Simulation summary

Task: estimate the rev-vdW-DF2 result for solid Cr(C12H15N)(CO)3 (C12H15N has SMILES C=CCN1CC(C)c2ccccc21) (molecular crystal, space group P21/c, 4 formula units per primitive cell).
Answer: ⟨Cr–C⟩ 2.112 Å, smallest intermolecular O–H separation 2.23 Å, smallest intermolecular C–H separation 2.69 Å, shortest nonbonded C...C distance between molecules 3.34 Å and smallest intermolecular Cr–C separation 4.34 Å